1. Fe₂HfMnO₂₄P₆Sb in P1: r²SCAN+U maximum magnetic moment on an individual atom 3.97 μB, magnetization 0.00 T, min(E_non-FM) − EFM -3 meV per magnetic atom
2. 2H-vanadium disulfide in P6₃/mmc: r²SCAN+rVV10 maximum magnetic moment on an individual atom 0.91 μB, magnetization 0.00 T, min(E_non-FM) − EFM -2 meV per magnetic atom
3. Al₂B₈TaV in Pmma: r²SCAN maximum magnetic moment on an individual atom 0.78 μB, magnetization 0.00 T, unsigned degree of spin polarisation at EF 0.00 %, min(E_non-FM) − EFM -36 meV per magnetic atom
4. FeV in Pm3̄m: r²SCAN maximum magnetic moment on an individual atom 2.46 μB, magnetization 0.37 T, unsigned degree of spin polarisation at EF 33 % [measured: ordered moment = 0.9 μB (for Fe, ordered alloy, sublattice average, slight atomic disorder, neutron diffraction), saturation moment per atom = 0.49 μB (CuZn type, 0 K, ordered state)]
5. HfLiMnSc₃Te₈ in R3m: r²SCAN (remark: the magnetic order is undecided) maximum magnetic moment on an individual atom 4.39 μB, magnetization 0.13 T, min(E_non-FM) − EFM -4 meV per magnetic atom
6. HfIn₁₄Sb₁₅ in I4̄: r²SCAN+rVV10 (remark: the magnetic order is undecided) maximum magnetic moment on an individual atom 0.38 μB, magnetization 0.01 T, unsigned degree of spin polarisation at EF 85 %, min(E_non-FM) − EFM 0.0 meV per magnetic atom
7. Mo₃NbO₁₁ in P2₁/m: r²SCAN+U+rVV10 (remark: the magnetic order is undecided) maximum magnetic moment on an individual atom 0.57 μB, magnetization 0.05 T, min(E_non-FM) − EFM 0.0 meV per magnetic atom
8. MgNiTi3SnO10 in P-1: HSE (remark: the magnetic order is undecided) maximum magnetic moment on an individual atom 1.70 μB, magnetization 0.12 T
9. Ba6In2O in C2/m: r²SCAN+rVV10 (remark: the magnetic order is undecided) maximum magnetic moment on an individual atom 0.03 μB, magnetization 0.03 T, unsigned degree of spin polarisation at EF 4 %
10. B₂Ir₅MnY₂ in P4/mbm: r²SCAN maximum magnetic moment on an individual atom 3.92 μB, magnetization 0.00 T, unsigned degree of spin polarisation at EF 0.00 %, min(E_non-FM) − EFM -11 meV per magnetic atom
11. Mn2Pd3Pb in P4/nmm: r²SCAN maximum magnetic moment on an individual atom 4.09 μB, magnetization 0.00 T, unsigned degree of spin polarisation at EF 0.00 %, min(E_non-FM) − EFM -194 meV per magnetic atom
12. LiO₆Rh₃ in Pnnm: r²SCAN maximum magnetic moment on an individual atom 0.36 μB, magnetization 0.24 T, unsigned degree of spin polarisation at EF 82 %, min(E_non-FM) − EFM 13 meV per magnetic atom
13. LuMg₂ in Cmcm: r²SCAN (remark: the magnetic order is undecided) maximum magnetic moment on an individual atom 0.21 μB, magnetization 0.05 T, unsigned degree of spin polarisation at EF 20 %, min(E_non-FM) − EFM 2 meV per magnetic atom
14. Ba₄KO₄ in I4/m: r²SCAN (remark: the magnetic order is undecided) maximum magnetic moment on an individual atom 0.05 μB, magnetization 0.05 T
15. CoPd₂Pt₂ in R3̄m: r²SCAN maximum magnetic moment on an individual atom 2.23 μB, magnetization 0.57 T, unsigned degree of spin polarisation at EF 57 %, min(E_non-FM) − EFM 20 meV per magnetic atom
16. Fe₂LiPd₂ in I4/mmm: r²SCAN maximum magnetic moment on an individual atom 3.18 μB, magnetization 1.19 T, unsigned degree of spin polarisation at EF 74 %, min(E_non-FM) − EFM 20 meV per magnetic atom